Simulation summary

- intermetallic TiCoGa5 [P4/mmm, tetragonal], [001] axis strained uniaxially by -2%: PET-OMAD-S (machine-learned potential) energy relative to the unstrained cell 1.939 meV/atom, uniaxial stress, positive in tension -2.113 GPa
- ordered Si0.5Ge0.5 [Pmma, orthorhombic], [010], [100] shear strain component = +5.4%: GGA-PBEsol energy relative to the unstrained cell 8.091 meV/atom, shear stress 2.149 GPa